Simulation summary

[r2SCAN] ordered Sr0.5Ca0.5O (P4/mmm, No. 123): volume = 15.7 Å³/atom
[r2SCAN] Yb4Ag3PtSb4 (P-43m): energy of formation = -0.83 eV/atom
[SOGGA] ordered In0.125Ga0.875Sb (R3m, No. 160) (remark: doubtful: it includes the strain energy of another functional's geometry): energy of formation = -0.06 eV/atom
[HSE06] ScPdNiIn (F-43m, No. 216): elastic constant C44 = 66.24 GPa, Poisson's ratio (Hill average) = 0.334, longitudinal speed of sound in a polycrystal = 4.807 km/s, transverse speed of sound in a polycrystal = 2.401 km/s, elastic Debye temperature = 315.4 K